Computed values

At the r²SCAN level, Ba<sub>2</sub>HfS<sub>4</sub> (space group I4/mmm) shows a density of 4.99 g/cm3, an E<sub>compound</sub> − E<sub>competing</sub> phases of -11 meV per atom and an atomization energy per atom of 5.42 eV/atom.
According to r²SCAN, FeCoP (space group F-43m) has a maximum on-site magnetic moment of 3.00 μB, a magnetisation μ<sub>0M</sub> of 1.23 T, a modulus of the electron spin polarization P(E<sub>F</sub>) of 100 % and a FM stabilisation energy against the most favourable competing order of 126 meV per magnetic atom.
At the HSE level, Na<sub>2</sub>NiCl<sub>6</sub> (space group Fm-3m) shows a computed lowest direct bandgap of 1.37 eV.
At the r²SCAN level, Li<sub>2</sub>CaCoO<sub>4</sub> (space group I-42m) shows a density of 3.39 g/cm3, an E<sub>compound</sub> − E<sub>competing</sub> phases of 92 meV per atom and an atomization energy per atom of 4.69 eV/atom.
According to r²SCAN, NdCuGa<sub>3</sub> (space group I4mm) (remark: 4f levels left out) has a computed energy band gap of 0.0 eV.
At the GGA-PBE level, LiAgAl<sub>2</sub>S<sub>4</sub> (space group I-4) shows a V/N of 21 Å³/atom.
At the r²SCAN level, K<sub>7</sub>NbSiSe<sub>8</sub> (space group P-4) shows a formation enthalpy of -1.2 eV/atom.
According to GGA-PBE, BiPd<sub>2</sub>O<sub>4</sub> (space group I4<sub>1</sub>/a) has a density of 8.96 g/cm3, an E<sub>compound</sub> − E<sub>competing</sub> phases of -38 meV per atom, an atomization energy per atom of 3.96 eV/atom and a N(E<sub>F</sub>) of 0.61 per eV per atom.
According to r²SCAN, MgFeBeH<sub>6</sub> (space group I-4) has a V/N of 6 Å³/atom.
At the PBEsol+DMFT at 600 K with a fixed double counting level, MgMn6In2Ga2Sn2 (space group P6/mmm) (double counting: fixed, kelvin: 600) shows a DMFT magnetic-ion character of the band-edge states (lesser of the two edge values, 0 if there is no gap or a broad band defines it) of 0.0 %.
According to GGA-PBEsol, Rb<sub>2</sub>ZnCrF<sub>6</sub> (space group P4/mmm) has a V/N of 14 Å³/atom.
According to r²SCAN, FeNiGe (space group F-43m) has a density of 7.31 g/cm3, an E<sub>compound</sub> − E<sub>competing</sub> phases of 101 meV per atom, an atomization energy per atom of 4.48 eV/atom and a N(E<sub>F</sub>) of 0.35 per eV per atom.
At the r²SCAN level, scheelite SrWO<sub>4</sub> (space group I4<sub>1</sub>/a) shows a high-frequency dielectric constant ε<sub>∞</sub> (r2SCAN) of 3.29.
According to r²SCAN, L10 MnIr (space group P4/mmm) has a density of 15.14 g/cm3, an atomization energy per atom of 5.65 eV/atom and a N(E<sub>F</sub>) of 0.465 per eV per atom.
At the r2SCAN+rVV10 level, hexagonal CsScI₃ (space group No. 194) shows a formation enthalpy of -1.5 eV/atom.
According to optB86b-vdW, β-SnS (space group Cmcm) has a net spin moment of 0.0 μB/atom.
According to r²SCAN, Li2MgSiO4 (space group P2/c) has a rigidity modulus of 104.1 GPa and a Young's modulus E of 250 GPa.
According to GGA-PBE, LiCoAl<sub>2</sub> (space group P4<sub>2</sub>/mnm) has a computed energy band gap of 0.0 eV.
At the r2SCAN+U level, HeCo2F6 (space group C2) shows a maximum on-site magnetic moment of 3.09 μB, a magnetisation μ<sub>0M</sub> of 0.00 T and a FM stabilisation energy against the most favourable competing order of -193 meV per magnetic atom.
According to r²SCAN, ordered Cs<sub>0.5</sub>K<sub>0.5</sub>Sn (space group C2/c) has a V/N of 45 Å³/atom.
According to GGA-PBE, LiScSn (space group F-43m) has a formation enthalpy of -0.4 eV/atom.
According to r2SCAN+rVV10, Ba3AlP3 (space group Cmce) has a density of 4.17 g/cm3, an E<sub>compound</sub> − E<sub>competing</sub> phases of -35 meV per atom and an atomization energy per atom of 4.26 eV/atom.
According to r²SCAN, OsCl<sub>4</sub> (space group Cmmm) has a V/N of 25 Å³/atom.
At the r2SCAN+rVV10 level, RbRh<sub>4</sub>As<sub>4</sub> (space group I4/m) shows a V/N of 21 Å³/atom.
At the r2SCAN+rVV10 level, Mg<sub>2</sub>MnAl<sub>2</sub>N<sub>5</sub> (space group C2) shows a maximum on-site magnetic moment of 1.62 μB, a magnetisation μ<sub>0M</sub> of 0.21 T and a FM stabilisation energy against the most favourable competing order of 1 meV per magnetic atom.
According to GGA-PBE, GdPd<sub>6</sub>Bi (space group Fm-3m) has a density of 11.76 g/cm3, an E<sub>compound</sub> − E<sub>competing</sub> phases of 23 meV per atom, an atomization energy per atom of 4.08 eV/atom and a N(E<sub>F</sub>) of 0.36 per eV per atom.
According to r²SCAN, CdNiTe (space group F-43m) has a density of 8.22 g/cm3, an E<sub>compound</sub> − E<sub>competing</sub> phases of 249 meV per atom, an atomization energy per atom of 2.79 eV/atom and a N(E<sub>F</sub>) of 0.26 per eV per atom.
According to vdW-DF3-opt2, ErCl<sub>3</sub> (space group C2/m) has a formation enthalpy of -2.5 eV/atom. As measured, it has a formation enthalpy of -970 kJ/mol (298 K).
At the r2SCAN+D4 level, As<sub>3</sub>PTeS<sub>4</sub> (space group P2<sub>1</sub>/m) shows a density of 3.45 g/cm3 and an E<sub>compound</sub> − E<sub>competing</sub> phases of 43 meV per atom.
According to r²SCAN, CsTlTa<sub>2</sub>S<sub>6</sub> (space group P3m1) has a V/N of 27 Å³/atom.
At the GGA-PBE level, LiLa<sub>2</sub>FeO<sub>6</sub> (space group P2<sub>1</sub>/c) shows a V/N of 12 Å³/atom.
According to r²SCAN, OsInGa<sub>2</sub> (space group P4<sub>2</sub>nm) has a V/N of 20 Å³/atom.